{"compound": "initially bare Mo(110), then modified (added H: 14.3 per nm²)", "system": "recoil ejection of Mo from the surface, kick along the outward normal to the Mo atom, which has 10 Mo-Mo and 3 Mo-H bonds to the surface and lies 1.08 Å below the highest atom, 0.84 nm² cell at 0 K, one trajectory after a recoil of 8.582 eV", "method": "r2SCAN molecular dynamics", "normal kinetic energy of the Mo atom at 13.97 fs [eV]": 7.32, "normal kinetic energy of the Mo atom at 27.17 fs [eV]": 6.13, "normal kinetic energy of the Mo atom at 42.57 fs [eV]": 4.90, "normal kinetic energy of the Mo atom at 57.97 fs [eV]": 3.77, "normal kinetic energy of the Mo atom at 77.77 fs [eV]": 2.54, "normal kinetic energy of the Mo atom at 104.17 fs [eV]": 1.53}